{"compound": "47.1Nb2O5–52.9ZrO2 glass (mol%)", "method": "DFT (r2SCAN)", "remark": "a learned potential made the glass", "static relative permittivity": 23.4}
{"compound": "amorphous Ge33Se67", "method": "r²SCAN with HSE06's shift", "remark": "a learned potential made the glass", "n at 1550 nm": 2.484}
{"compound": "B0.6Si0.4O1.344N0.237 glass", "method": "DFT (r2SCAN)", "remark": "a learned potential made the glass", "static relative permittivity": 4.01}
{"compound": "amorphous La56Zr33Sc11 oxide", "method": "r²SCAN+rVV10", "remark": "a learned potential made the glass", "mass density (ρ) [g/cc]": 5.737, "tensile modulus [GPa]": 98.9, "cation coordination number (mean)": 6.44, "average bond length [Å]": 2.333, "E_form [eV per atom]": -3.71}
{"compound": "amorphous B67Si33 oxynitride with 50% N", "method": "r²SCAN with HSE06's shift", "remark": "a learned potential made the glass", "calculated optical band gap (Tauc) [eV]": 4.96, "n at 633 nm": 1.691}
{"compound": "33.3Al2O3–66.7TeO2 glass (mol%)", "method": "r²SCAN+rVV10", "remark": "a learned potential made the glass", "mass density (ρ) [g/cc]": 4.529, "tensile modulus [GPa]": 67.5, "cation coordination number (mean)": 4.12, "average bond length [Å]": 1.852, "E_form [eV per atom]": -2.06}
{"compound": "amorphous Zr60Fe26Pd14", "method": "DFT (r2SCAN)", "remark": "a learned potential made the glass", "mass density (ρ) [g/cc]": 7.410, "mean coordination number (MCN)": 12.3, "average bond length [Å]": 2.996, "E_form [eV per atom]": -0.105}
{"compound": "67.4HfO2–16.3La2O3–9.3SiO2–7BaO glass (mol%)", "method": "DFT (r2SCAN)", "remark": "a learned potential made the glass", "static relative permittivity": 18.3}
{"compound": "73.4SiO2–26.6B2O3 glass (mol%)", "method": "DFT (r2SCAN)", "remark": "a learned potential made the glass", "static relative permittivity": 3.72}
{"compound": "amorphous Si51La30Zr19 oxynitride with 35% N", "method": "DFT (r2SCAN)", "remark": "a learned potential made the glass", "static relative permittivity": 15.4}
{"compound": "glassy Fe78B12Zr10", "method": "DFT (r2SCAN)", "remark": "a learned potential made the glass", "mass density (ρ) [g/cc]": 7.355, "mean coordination number (MCN)": 12.3, "average bond length [Å]": 2.586, "E_form [eV per atom]": 0.0377}
{"compound": "As24Ge21Te30Se25 glass", "method": "r²SCAN+rVV10", "remark": "a learned potential made the glass", "mass density (ρ) [g/cc]": 4.862, "tensile modulus [GPa]": 19.9, "mean coordination number (MCN)": 2.66, "average bond length [Å]": 2.526, "E_form [eV per atom]": -0.00718}
{"compound": "amorphous Si20Ge16Te64", "method": "r²SCAN with HSE06's shift", "remark": "a learned potential made the glass; this method failed a lab check: Tauc gap, between like materials", "calculated optical band gap (Tauc) [eV]": 0.792}
{"compound": "Sb36Se50S14 glass", "method": "DFT (r2SCAN)", "remark": "a learned potential made the glass", "static relative permittivity": 22.9}
{"compound": "Si71C29 glass (mass density 2.454 g cm⁻³)", "method": "r²SCAN with HSE06's shift", "remark": "a learned potential made the glass; this method failed a lab check: refractive index", "n at 633 nm": 3.587}
{"compound": "Sb29Ge8Se53Te10 glass", "method": "r²SCAN+rVV10", "remark": "a learned potential made the glass", "mass density (ρ) [g/cc]": 5.064, "tensile modulus [GPa]": 18.7, "mean coordination number (MCN)": 2.58, "average bond length [Å]": 2.610, "E_form [eV per atom]": -0.165}